First-principles data

(11-20) CaCu2S2 surface (No. 164), film thickness 11.5 Å by PBEsol -> ionization energy 4.0 eV
Mn2Co4AlSn (No. 12) by SOGGA -> density of states within about 0.4 eV of the Fermi level 0.559 states/eV per atom, spin polarisation near the Fermi level 56.60 %, largest spin moment on one atom 2.860 μB